HSE gives a (210)-oriented barium sulphate surface (Pnma, No. 62) (top layer O, then O and BaSO2, from the bulk band edges) an IP of 8.58 eV.

r2SCAN+rVV10 predicts that the (001) surface of Mg(NH3)(H5BN)2 (P21/c) (ending in N (out of NH) over half a plane of H, H (out of NH) and HB, from the bulk band edges) has an IP of 7.22 eV.